First-principles data

MS-PBEl predicts that MoCo4Al5 (P4/mmm) (-1% biaxial strain in the (100) plane) has a density of states within about 0.2 eV of the Fermi level of 0.564 states/eV per atom.

HSEsol gives tetragonal TaIr3 (I4/mmm) a density of states within about 0.2 eV of the Fermi level of 0.396 states/eV per atom.